{"compound": "isolated Lu⁰–Pb⁰ atom pair", "system": "lowest electronic state found, relative to the separate atoms", "method": "scalar-relativistic ωB97M-V", "remark": "not checked against measurements; lacks spin-orbit coupling, which matters here", "interaction energy ΔE_int at 2 Å [eV]": 5.009, "interaction energy ΔE_int at 2.2 Å [eV]": 1.207, "interaction energy ΔE_int at 2.4 Å [eV]": -0.587, "interaction energy ΔE_int at 2.6 Å [eV]": -1.510}
{"compound": "isolated Re⁰–Os⁰ atom pair", "system": "lowest electronic state found, relative to the separate atoms", "method": "scalar-relativistic ωB97M-V", "remark": "not checked against measurements", "interaction energy ΔE_int at 1 Å [eV]": 284.7}